{"formula": "C4Co4Na12O28P3Se", "sg": "#1", "xc": "r²SCAN+U", "shear modulus G [GPa]": 23, "Young modulus [GPa]": 61}
{"formula": "CaCu9Si2", "sg": "I41/amd", "xc": "DFT (r2SCAN)", "shear modulus G [GPa]": 47, "Young modulus [GPa]": 125}
{"formula": "CdSTe4Zn4", "sg": "#82", "xc": "DFT (r2SCAN)", "shear modulus G [GPa]": 24, "Young modulus [GPa]": 62}
{"formula": "C3Cr2Ti2", "sg": "#12", "xc": "DFT (r2SCAN)", "shear modulus G [GPa]": 138, "Young modulus [GPa]": 335}
{"formula": "mitrofanovite Pt3Te4", "xc": "r²SCAN+rVV10", "shear modulus G [GPa]": 35, "Young modulus [GPa]": 89}
{"formula": "Co8Fe4GaSi3", "sg": "#166", "xc": "DFT (r2SCAN)", "shear modulus G [GPa]": 120, "Young modulus [GPa]": 306}
{"formula": "BiCsTe3Zn", "sg": "#63", "xc": "r²SCAN+rVV10", "shear modulus G [GPa]": 14, "Young modulus [GPa]": 35}
{"formula": "AlLa6Si2", "sg": "#71", "xc": "DFT (r2SCAN)", "shear modulus G [GPa]": 23, "Young modulus [GPa]": 59}